[LDA] tetragonal MoO2: magnetization M = 0.5 μ_B/atom